Cu$_{15}$In$_4$ (space group P4/mmm), Pt$_{\mathrm{Cu}}$ (site 2 of 6), with 6.67% platinum
functional: PBEsol
density of electronic states g(E) within roughly 0.4 eV on either side of the Fermi level: 0.301 states/eV per atom

FrNiBr$_3$ (space group P6$_3$/mmc), neutral Va$_{\mathrm{Br}}$, 30-atom supercell, elemental reference states
functional: r2SCAN+rVV10
remark: doubtful: it includes the strain energy of another functional's geometry
energy of formation: 2.61 eV

MgCN2 (space group R-3m), W substituting for Mg, 1 in 13
functional: r²SCAN
remark: doubtful
maximum site-projected spin moment: 1.272 μB

Ta$_7$Ru$_6$B$_8$ (space group P6/m)
functional: PBEsol
density of electronic states g(E) within roughly 0.4 eV on either side of the Fermi level: 0.390 states/eV per atom

Ta$_3$Nb$_2$Fe (0 1 0) surface (space group Cmmm), t$_{film}$ = 13.5 Å
functional: HSEsol
remark: doubtful
WF: 4.79 eV

MgY$_2$Ag, (110)-cut slab, ca. 10 Å thick, outermost silver exchanged for gold
functional: optB88-vdW
WF: 3.76 eV

ordered In$_{0.4}$Al$_{0.6}$P$_{0.2}$Sb$_{0.8}$ (space group Imm2), neutral Va$_{\mathrm{Al}}$ (site 2 of 3), 50-atom supercell, elemental reference states
functional: r²SCAN
energy of formation: 3.20 eV

LaSc$_2$Ni (space group P4/mmm)
functional: mBEEF
density of electronic states g(E) within roughly 0.2 eV on either side of the Fermi level: 1.133 states/eV per atom
mean magnitude of the group velocity on the Fermi surface: 3.242 10⁵ m/s

GeBi$_4$Se$_7$ (space group P$\bar{3}$m1), Sn$_{\mathrm{Bi}}$ (site 2 of 2), 1/12 substitution
functional: rev-vdW-DF2
substitutional energy: 0.24 eV

Ca$_4$Se$_3$ (10$\bar{1}$1) surface (space group R$\bar{3}$m), t$_{film}$ = 10.6 Å
functional: SG4
remark: doubtful: the cells may differ in a second way, such as a distortion that only some of them made, so their differences needn't come from the stated change
density of electronic states g(E) within roughly 0.2 eV on either side of the Fermi level: 0.352 states/eV per atom

Au$_4$In$_2$Sb (space group R$\bar{3}$m)
functional: PBEsol
E$_{form}$: -0.05 eV atom⁻¹

ordered In$_{0.25}$Al$_{0.25}$Ga$_{0.5}$P$_{0.75}$As$_{0.25}$ (space group Pm)
functional: HSE12
remark: doubtful: it includes the strain energy of another functional's geometry
alloy formation enthalpy from the Pm parent compounds InGa$_3$P$_3$As and InAl$_3$P$_3$As: -1.164 meV/atom